DFT results

interstitial F in amorphous InGaZnO4 of low density (5.53 g/cm³) (mean over sites) was studied in HSE06 hybrid DFT (remark: a learned potential made the glass; not checked against measurements; a lower hop is often missed; one hop doesn't show how mobile it is), where its lowest single-hop barrier (charge -1, F moves to another place) equals 1.14 eV.